Computed values

A (11-20) slab of GaZr2N [R3m] (slab thickness = 8.1 Å) was studied in PBEsol, where its surface energy per unit area equals 1.99 J/m2.